{"compound": "BiAgBr4", "space_group": "P2/m", "method": "r2SCAN shifted to the HSE06 gap + SOC", "index of refraction at 39° to the a-axis for a wavelength of 589 nm": 2.41, "n (E ∥ b, λ = 589 nm)": 2.50, "refractive index (589 nm, 18° from c)": 2.61}
{"compound": "Mg2KCs2F7", "space_group": "I4/mmm", "method": "r2SCAN shifted to the HSE06 gap", "n(E ⊥ c) at 589 nm": 1.50, "index of refraction for c-polarized light (589 nm)": 1.49}
{"compound": "UCs2I4Br2", "space_group": "P-1", "method": "r2SCAN+U shifted to the HSE06 gap", "index of refraction at 43° to the a-axis for a wavelength of 589 nm": 1.90, "refractive index (589 nm, 32° from c)": 1.94, "RI at 589 nm (vibration direction 40° from b)": 1.98}
{"compound": "IF7", "space_group": "Aea2", "method": "r2SCAN+rVV10 shifted to the HSE06 gap", "n (E ∥ a, λ = 589 nm)": 1.50, "n (E ∥ b, λ = 589 nm)": 1.50, "index of refraction for c-polarized light (589 nm)": 1.51}
{"compound": "C10H10FeN4O10", "space_group": "P-1", "method": "r2SCAN+rVV10 shifted to the HSE06 gap", "index of refraction at 51° to the a-axis for a wavelength of 589 nm": 1.45, "RI at 589 nm (vibration direction 25° from b)": 1.78, "refractive index (589 nm, 25° from c)": 1.87}
{"compound": "NpKRb2Cl6", "space_group": "P21/c", "method": "r2SCAN+rVV10 shifted to the HSE06 gap", "index of refraction at 14° to the a-axis for a wavelength of 589 nm": 1.61, "refractive index (589 nm, 21° from c)": 1.62, "n (E ∥ b, λ = 589 nm)": 1.63}
{"compound": "C10H16N2O9S3", "space_group": "P-1", "method": "r2SCAN+rVV10 shifted to the HSE06 gap", "RI at 589 nm (vibration direction 51° from b)": 1.64, "index of refraction at 37° to the a-axis for a wavelength of 589 nm": 1.70, "refractive index (589 nm, 33° from c)": 1.77}
{"compound": "BiMg2CaP", "space_group": "P3m1", "method": "r2SCAN+rVV10 shifted to the HSE06 gap", "n(E ⊥ c) at 589 nm": 3.87, "index of refraction for c-polarized light (589 nm)": 3.71}
{"compound": "Sr3N2", "space_group": "R-3c", "method": "r2SCAN shifted to the HSE06 gap", "n(E ⊥ c) at 589 nm": 2.74, "index of refraction for c-polarized light (589 nm)": 3.04}
{"compound": "PuGd2O6", "space_group": "P-3m1", "method": "r2SCAN shifted to the HSE06 gap", "n(E ⊥ c) at 589 nm": 2.82, "index of refraction for c-polarized light (589 nm)": 2.81}
{"compound": "PbRbBr3", "space_group": "Cmcm", "method": "r2SCAN shifted to the HSE06 gap + SOC", "n (E ∥ a, λ = 589 nm)": 2.17, "n (E ∥ b, λ = 589 nm)": 2.11, "index of refraction for c-polarized light (589 nm)": 2.25}
{"compound": "C8H14ClGaN6S2", "space_group": "P-1", "method": "r2SCAN+rVV10 shifted to the HSE06 gap", "refractive index (589 nm, 39° from c)": 1.67, "RI at 589 nm (vibration direction 26° from b)": 2.07, "index of refraction at 40° to the a-axis for a wavelength of 589 nm": 2.95}
{"compound": "PdCuSbSe3", "space_group": "P212121", "method": "r2SCAN shifted to the HSE06 gap", "n (E ∥ a, λ = 589 nm)": 3.68, "n (E ∥ b, λ = 589 nm)": 4.31, "index of refraction for c-polarized light (589 nm)": 4.63}
{"compound": "ZrCu2Sr2S5", "space_group": "C2/m", "method": "r2SCAN shifted to the HSE06 gap", "index of refraction at 13° to the a-axis for a wavelength of 589 nm": 2.63, "n (E ∥ b, λ = 589 nm)": 2.93, "refractive index (589 nm, 13° from c)": 3.19}
{"compound": "NpAcO5", "space_group": "Immm", "method": "r2SCAN shifted to the HSE06 gap + SOC", "n (E ∥ a, λ = 589 nm)": 2.16, "n (E ∥ b, λ = 589 nm)": 2.10, "index of refraction for c-polarized light (589 nm)": 2.09}
{"compound": "MoSc2O6", "space_group": "P42/mnm", "method": "r2SCAN shifted to the HSE06 gap", "n(E ⊥ c) at 589 nm": 2.45, "index of refraction for c-polarized light (589 nm)": 2.52}
{"compound": "DySrIO6", "space_group": "P-31c", "method": "r2SCAN shifted to the HSE06 gap", "n(E ⊥ c) at 589 nm": 1.83, "index of refraction for c-polarized light (589 nm)": 1.75}
{"compound": "NaTaTeO6", "space_group": "P-31c", "method": "r2SCAN shifted to the HSE06 gap", "n(E ⊥ c) at 589 nm": 1.97, "index of refraction for c-polarized light (589 nm)": 1.80}
{"compound": "PtZnMgO4", "space_group": "Imma", "method": "r2SCAN shifted to the HSE06 gap", "n (E ∥ a, λ = 589 nm)": 2.15, "n (E ∥ b, λ = 589 nm)": 2.30, "index of refraction for c-polarized light (589 nm)": 2.25}
{"compound": "C6H5N2Cl", "space_group": "P-1", "method": "r2SCAN+rVV10 shifted to the HSE06 gap", "RI at 589 nm (vibration direction 38° from b)": 1.59, "index of refraction at 49° to the a-axis for a wavelength of 589 nm": 1.94, "refractive index (589 nm, 19° from c)": 2.08}
{"compound": "haidingerite (CaHAsO4·H2O)", "method": "r2SCAN+rVV10 shifted to the HSE06 gap", "n (E ∥ a, λ = 589 nm)": 1.63, "n (E ∥ b, λ = 589 nm)": 1.67, "index of refraction for c-polarized light (589 nm)": 1.65, "experiment": "refractive index = 1.602 (haidingerite, at 589 nm, single value)"}
{"compound": "ScMnCsS3", "space_group": "Cmcm", "method": "r2SCAN+rVV10 shifted to the HSE06 gap", "n (E ∥ a, λ = 589 nm)": 2.51, "n (E ∥ b, λ = 589 nm)": 2.23, "index of refraction for c-polarized light (589 nm)": 2.57}
{"compound": "wurtzite MgTe", "method": "r2SCAN+rVV10 shifted to the HSE06 gap", "n(E ⊥ c) at 589 nm": 2.40, "index of refraction for c-polarized light (589 nm)": 2.43}
{"compound": "NpCrNaO6", "space_group": "C2/c", "method": "r2SCAN shifted to the HSE06 gap", "refractive index (589 nm, 11° from c)": 2.02, "n (E ∥ b, λ = 589 nm)": 2.47, "index of refraction at 12° to the a-axis for a wavelength of 589 nm": 2.61}